Computed values

r2SCAN run on amorphous In-Ga-Zn-O (In:Ga:Zn = 1:3:6), O atom (neighbours Zn at 1.90 Å (which has 3 O), Zn at 1.93 Å (3 O), Zn at 1.99 Å (4 O), Zn at 2.08 Å (4 O); H at 2.29 Å; 1.85 Å from the defect) at an O vacancy with one H 4.0 Å away (charge 0; as H on metal; the missing O was bonded to 1 Ga and 3 Zn; the metals nearest to the vacant site are Zn at 1.6 Å, Zn at 1.7 Å, Zn at 1.8 Å, Zn at 3.5 Å and Zn at 3.5 Å) (remark: not checked against measurements; a learned potential made the glass; this form is never the stable one in HSE06) finished: isotropic component of the ¹⁷O hyperfine tensor = -43.9 MHz, principal ¹⁷O hyperfine coupling constant of smallest magnitude = -23.5 MHz, ¹⁷O hyperfine coupling Ayy (intermediate-magnitude principal value) = -23.7 MHz, principal ¹⁷O hyperfine coupling constant of largest magnitude = -84.6 MHz
transition-state theory on r²SCAN+rVV10 run on Pd(111) clean surface, reaction WF6 → WF5* + F* (dissociative adsorption), 1.05 nm² supercell (remark: this method missed its lab check on barriers; r2SCAN+rVV10's magnetism here may be an artefact) finished: log10 of the reaction rate per free site in s⁻¹ from the gas at 1 Torr and 100 °C = -4.7, log10 of the reaction rate per free site in s⁻¹ from the gas at 1 Torr and 200 °C = -3.4, log10 of the reaction rate per free site in s⁻¹ from the gas at 1 Torr and 300 °C = -2.5, log10 of the reaction rate per free site in s⁻¹ from the gas at 1 Torr and 400 °C = -1.9, log₁₀ of the first-order rate constant for reaction from the adsorbed state, in s⁻¹, at 100 °C = -1.4, log₁₀ of the first-order rate constant for reaction from the adsorbed state, in s⁻¹, at 200 °C = 1.4
r²SCAN+rVV10 run on a (111) superlattice of perovskite BaTiO3 and BaZrO3, 1 and 1 cation planes in turn, stress-free, space group Fm-3m (remark: not checked against measurements) finished: calculated energy gap = 2.82 eV
harmonic transition-state theory on r²SCAN+rVV10//rev-vdW-DF2 run on the reaction HfBr2* → HfBr* + Br* on Hf/N-terminated HfN(100) (remark: the same calculation in rev-vdW-DF2 missed its lab check on barriers) finished: log10 of the forward rate coefficient in s⁻¹ at 200 °C = 1.3, log10 of the forward rate coefficient in s⁻¹ at 300 °C = 3.3, log10 of the forward rate coefficient in s⁻¹ at 400 °C = 4.7, base-10 logarithm of the per-site reverse rate constant in s⁻¹ at 300 °C and unit coverages = 9.0
rev-vdW-DF2 run on the reaction Ni(iPr-dad)2* → Ni(iPr-dad)* + iPr-dad* on Ni/Si-terminated NiSi(111) precovered with 3.9 I per nm², 1.54 nm² cell, iPr-dad: 1,4-diisopropyl-1,4-diazabutadiene (remark: this method missed its lab check on clean surfaces' barriers; a lower path may have been missed; any barrier to entering the layer is left out) finished: apparent activation barrier, referenced to the gas-phase reactant = -0.24 eV
PBEsol run on tetragonal HfO2:Sc,W (P42/nmc, 12.5% Sc and 6.25% W relative to all cations), zero external stress, random alloy modelled by one Hf26Sc4W2O64 SQS (remark: not checked against measurements; the tetragonal cell is distorted, and is tetragonal only on average) finished: tr(ε∞)/3 = 5.26
PBEsol run on cluster of 2 Sn atoms on the bare RuAl(110) surface, lowest-lying isomer found, unreacted with the support (remark: the same calculation in r2SCAN+rVV10 missed its lab check) finished: binding energy per atom relative to isolated adatoms (positive = bound) = -0.07 eV, binding energy of one atom to the rest of the adsorbed cluster, relative to an isolated adatom (positive if bound) = -0.14 eV
r2SCAN run on Zr at the (11-21)[1-100] symmetric tilt grain boundary of hcp Ru, most energetically favourable site, 1 impurity atom per 0.84 nm² finished: distance from the Zr solute to the nearest Ru atom = 2.61 angstrom, Bader charge on the Zr solute atom = 1.57 e, atomic magnetic moment of the Zr solute, Hirshfeld partitioning = 0.00 Bohr magnetons, volume of the Voronoi polyhedron around the Zr solute = 14.8 Å³